First-principles data

[r2SCAN+rVV10] wurtzite-type Al0.67Sc0.33N with gallium substituted on 8.33% of the cation sites, (0001) film at +3% biaxial strain, one quasi-random Al28Sc16Ga4N48 cell, lowest unconstrained path found for polarization reversal in 48 formula units: volume per cation site (TS) = 23.26 Å³, saddle-point c/a ratio = 1.411, calculated electronic band gap (at the transition state) = 2.55 eV
[r2SCAN+rVV10] Ge-doped t-ZrO2 (P42/nmc, 6.25% Ge on cation sites), clamped to the polar phase's (001) plane at -2% biaxial strain, in its own lowest orientation, one quasi-random Zr30Ge2O64 cell: volume/cation = 32.82 Å³, (σxx + σyy)/2 with z along the plane normal, tensile positive = -6.5 GPa
[r2SCAN+rVV10] polar orthorhombic (Pca21) ZrO2 with Sr on 6.25% of the cation sites and compensating vacancies on 3.12% of the O sites, with the dopants filling adjacent cation planes in turn, normal to the polar phase's b axis, stress-free, Zr30Sr2O62 cell, uniform polarization reversal with oxygen crossing the cation planes, through Pbcm: volume per cation site (TS) = 33.86 Å³, calculated electronic band gap (at the transition state) = 3.22 eV
[r2SCAN+rVV10] Pca2₁ ZrO2 with 12.5% Bi on cation sites, compensated by vacancies on 3.12% of O sites, stress-free, one quasi-random Zr28Bi4O62 cell, lowest unconstrained path found for polarization reversal in 32 formula units: volume per cation site (TS) = 34.66 Å³, calculated electronic band gap (at the transition state) = 2.92 eV
[r2SCAN+rVV10] wurtzite-type GaN with lutetium substituted on 8.33% of the cation sites, (0001) film at +1% biaxial strain, one quasi-random Ga44Lu4N48 cell: volume/cation = 23.70 Å³, c/a lattice parameter ratio = 1.589, mean dimensionless internal parameter, u = 0.3818, (σxx + σyy)/2 with z along the plane normal, tensile positive = 3.8 GPa
[r2SCAN+rVV10] zinc blende Al0.75Sc0.25N with Gd on 4.17% of the cation sites, stress-free, one quasi-random Al34Sc12Gd2N48 cell: volume/cation = 23.22 Å³
[r2SCAN+rVV10] tetragonal (P42/nmc) ZrO2 with Lu on 12.5% of the cation sites and Nb on 12.5% of the cation sites, stress-free, one quasi-random Zr24Lu4Nb4O64 cell: volume/cation = 33.75 Å³
[r2SCAN+rVV10] polar orthorhombic (Pca2_1) HfO2, Si on 3.12% of cation sites, uncompensated O vacancies on 3.12% of O sites, stress-free, one quasi-random Hf31SiO62 cell: volume/cation = 32.69 Å³, mean polar displacement of the anions from their fluorite sites = 0.284 angstrom
[r2SCAN+rVV10] polar orthorhombic (Pca21) ZrO2 with Lu on 3.12% of the cation sites and Ta on 3.12% of the cation sites, stress-free, one quasi-random Zr30LuTaO64 cell, uniform polarization reversal with oxygen crossing the cation planes, through Pbcm: volume per cation site (TS) = 33.04 Å³, calculated electronic band gap (at the transition state) = 4.23 eV
[r2SCAN+rVV10] Pca21-phase ZrO2 with Ce on 6.25% of cation sites, the Ce dopants taking adjacent cation planes normal to the polar phase's c axis in succession, stress-free, Zr30Ce2O64 cell, uniform polarization reversal with the polar and spacer layers swapping roles: volume per cation site (TS) = 34.40 Å³, calculated electronic band gap (at the transition state) = 2.56 eV
[r2SCAN+rVV10] Al- and Nb-codoped o-ZrO2 (Pca2₁), Al at 12.5% and Nb at 12.5% of the cation sublattice, stress-free, one quasi-random Zr24Al4Nb4O64 cell, lowest unconstrained path found for polarization reversal in 32 formula units: volume per cation site (TS) = 33.48 Å³, calculated electronic band gap (at the transition state) = 3.35 eV
[r2SCAN+rVV10] antipolar o-Hf0.5Zr0.5O2 (Pbca) with 6.25% of cation sites occupied by Al and 6.25% by Ta, stress-free, one quasi-random Hf14Zr14Al2Ta2O64 cell: volume/cation = 32.66 Å³
[r2SCAN+rVV10] polar Pca2₁ phase of Hf0.5Zr0.5O2 with 6.25 cat.% Ti, (111) film at +3% biaxial strain, one quasi-random Hf15Zr15Ti2O64 cell: volume/cation = 34.42 Å³, mean polar displacement of the anions from their fluorite sites = 0.210 angstrom, (σxx + σyy)/2 with z along the plane normal, tensile positive = 6.7 GPa
[r2SCAN+rVV10] Pca2₁ ZrO2 with 3.12% Co on cation sites, compensated by vacancies on 1.56% of O sites, stress-free, one quasi-random Zr31CoO63 cell, uniform polarization reversal through the tetragonal structure: volume per cation site (TS) = 33.86 Å³, calculated electronic band gap (at the transition state) = 2.27 eV
[r2SCAN+rVV10] vacancy-compensated P42/nmc HfO2 with 6.25 cation% Y and 1.56% of the O sites empty (dopants filling adjacent cation layers in sequence, layer normal along c of the polar phase), stress-free, Hf30Y2O63 cell: volume/cation = 33.18 Å³
[r2SCAN+rVV10] La- and Nb-codoped o-HfO2 (Pca2₁), La at 3.12% and Nb at 3.12% of the cation sublattice, stress-free, one quasi-random Hf30LaNbO64 cell, uniform polarization reversal through the tetragonal structure: volume per cation site (TS) = 33.58 Å³, calculated electronic band gap (at the transition state) = 3.81 eV
[r2SCAN+rVV10] tetragonal (P42/nmc) HfO2 with La on 12.5% of the cation sites and compensating vacancies on 3.12% of the O sites, with the dopants clustered on neighbouring sites, stress-free, Hf28La4O62 cell (remark: the tetragonal cell is distorted, and is tetragonal only on average): volume/cation = 34.49 Å³
[r2SCAN+rVV10] O-deficient, Ba-doped monoclinic Hf0.5Zr0.5O2 (P21/c), 6.25% of cation sites holding Ba and 3.12% of O sites empty for charge neutrality, clamped to the polar phase's (111) plane at -2% biaxial strain, in its own lowest orientation, one quasi-random Hf15Zr15Ba2O62 cell: volume/cation = 34.84 Å³, (σxx + σyy)/2 with z along the plane normal, tensile positive = -2.8 GPa
[r2SCAN+rVV10] layered hexagonal Al0.67Sc0.33N alloyed with B (16.7% of the cation sublattice), flat layers imposed, clamped to the wurtzite phase's (0001) plane at -3% biaxial strain, one quasi-random Al24Sc16B8N48 cell: volume/cation = 21.20 Å³, c/a lattice parameter ratio = 1.609, (σxx + σyy)/2 with z along the plane normal, tensile positive = -15.0 GPa
[r2SCAN+rVV10] wurtzite AlN co-doped with Sr (4.17% of cation sites) and Sn (4.17% of cation sites), stress-free, one quasi-random Al44Sr2Sn2N48 cell: volume/cation = 21.74 Å³, c/a lattice parameter ratio = 1.600, mean dimensionless internal parameter, u = 0.3825
[r2SCAN+rVV10] cobalt-doped ZrO2, antipolar orthorhombic phase (Pbca), 9.38% of cation sites doped, 4.69% of oxygen sites vacant as compensation, stress-free, one quasi-random Zr29Co3O61 cell: volume/cation = 33.47 Å³, net spin magnetic moment of the simulation cell, parallel initial spins = 9 Bohr magnetons
[r2SCAN+rVV10] nonpolar orthorhombic Pbcn polymorph of Hf0.5Zr0.5O2 at an C cation fraction of 6.25%, stress-free, one quasi-random Hf15Zr15C2O64 cell: volume/cation = 36.54 Å³
[r2SCAN+rVV10] wurtzite AlN co-doped with Mg (4.17% of cation sites) and Si (4.17% of cation sites), stress-free, one quasi-random Al44Mg2Si2N48 cell, lowest unconstrained path found for polarization reversal in 48 formula units: volume per cation site (TS) = 21.12 Å³, saddle-point c/a ratio = 1.614, calculated electronic band gap (at the transition state) = 4.13 eV
[r2SCAN+rVV10] wurtzite-type GaN with antimony substituted on 8.33% of the cation sites, stress-free, one quasi-random Ga44Sb4N48 cell: volume/cation = 23.48 Å³, c/a lattice parameter ratio = 1.629, mean dimensionless internal parameter, u = 0.3767
[r2SCAN+rVV10] wurtzite AlN co-doped with Zn (12.5% of cation sites) and Si (12.5% of cation sites), stress-free, one quasi-random Al36Zn6Si6N48 cell: volume/cation = 20.78 Å³, c/a lattice parameter ratio = 1.611, mean dimensionless internal parameter, u = 0.3801
[r2SCAN+rVV10] non-polar orthorhombic (Pbcn) HfO2 with Ce on 12.5% of the cation sites, with the dopants filling adjacent cation planes in turn, normal to the polar phase's c axis, stress-free, Hf28Ce4O64 cell: volume/cation = 36.98 Å³
[r2SCAN+rVV10] vacancy-compensated Pbcn-HfO2 containing 6.25 at.% Al and 3.12 at.% Si on a cation basis with 1.56% of its O sites empty, stress-free, one quasi-random Hf29Al2SiO63 cell: volume/cation = 34.93 Å³
[r2SCAN+rVV10] gallium-doped Hf0.5Zr0.5O2, antipolar orthorhombic phase (Pbca), 6.25% of cation sites doped, 1.56% of oxygen sites vacant as compensation, clamped to the polar phase's (001) plane at -2% biaxial strain, in its own lowest orientation, one quasi-random Hf15Zr15Ga2O63 cell: volume/cation = 33.09 Å³, (σxx + σyy)/2 with z along the plane normal, tensile positive = 0.2 GPa
[r2SCAN+rVV10] wurtzite AlN co-doped with Mg (12.5% of cation sites) and Hf (12.5% of cation sites), stress-free, one quasi-random Al36Mg6Hf6N48 cell, uniform polarization reversal through the layered hexagonal structure: volume per cation site (TS) = 21.19 Å³, saddle-point c/a ratio = 1.297, calculated electronic band gap (at the transition state) = 2.17 eV
[r2SCAN+rVV10] non-polar orthorhombic (Pbcn) Hf0.75Zr0.25O2 with uncompensated vacancies on 3.12% of the O sites, stress-free, one quasi-random Hf24Zr8O62 cell: volume/cation = 36.02 Å³
[r2SCAN+rVV10] polar orthorhombic (Pca21) ZrO2 with Mg on 3.12% of the cation sites and compensating vacancies on 1.56% of the O sites, (111) film at -3% biaxial strain, one quasi-random Zr31MgO63 cell, uniform polarization reversal with the polar and spacer layers swapping roles: volume per cation site (TS) = 33.15 Å³, calculated electronic band gap (at the transition state) = 4.07 eV
[r2SCAN+rVV10] wurtzite-type GaN with indium substituted on 25% of the cation sites, stress-free, one quasi-random Ga36In12N48 cell, uniform polarization reversal through the layered hexagonal structure: volume per cation site (TS) = 24.04 Å³, saddle-point c/a ratio = 1.409, calculated electronic band gap (at the transition state) = 1.30 eV